Simulation summary

[GGA-PBEsol] Cs3 P1 S3 in R3m, under uniaxial strain of -1.5% in the [1-100] direction: wavenumber of the lowest-lying optical phonon at the Brillouin zone centre (negative if imaginary) = 43.25 cm^-1, average high-frequency dielectric constant = 4.221, mean long-wavelength refractive index = 2.055
[LDA] C1 Si6 Sn1 in P3m1, pressure: 10 GPa: electronic DOS in a window of about ±0.2 eV centered on the Fermi energy = 0.207 states/eV per atom